Calculated properties

1. silicon, substitutional rhenium, charge +1, spin 1, about Td symmetry, nucleus: Si with 4 Si at 2.35 to 2.37 Å, 3.88 Å from the atom with the most spin, mean of 12 alike: DD-PBE0 on HSE06 geometries Voronoi spin population of the atom 0.026 electrons
2. monoclinic HfO2 in P21/c, La on Hf's site next to a vacancy of O, charge +2, spin 1/2, on the O site with 3 Hf at a mean 2.08 Å, about C1 symmetry, nucleus: Hf with 7 O at 2.04 to 2.21 Å, 2.19 Å from the atom with the most spin: PBEsol on HSE06 geometries Voronoi spin population of the atom -0.009 electrons
3. 3C-silicon carbide in F-43m, interstitial carbon, 3C polytype, charge +1, spin 1/2, about D2 symmetry, nucleus: Si with 4 C at 1.87 to 1.90 Å, 3.08 Å from the atom with the most spin, mean of 4 alike: PBEsol on HSE06 geometries Voronoi spin population of the atom 0.001 electrons